rev-vdW-DF2 predicts that orthorhombic indium monosulfide has a lowest optical phonon at the zone centre (negative if imaginary) of 37.35 cm⁻¹, a mean lattice thermal conductivity at 300 K of 4.219 W/(m K) and a mean lattice thermal conductivity at 300 K with a single isotope of each element of 4.228 W/(m K).